Computed values

Calculations on Au substituting for Ge (Au_Ge) in rutile GeO2 (P42/mnm, #136) (Q = -1, S = 1, pseudo-D2h symmetry) with DD-PBE0 on HSE06 geometries yield a total gold spin population of 1.05 electrons, a total germanium spin population of 0.02 electrons and a total oxygen spin population of 0.93 electrons.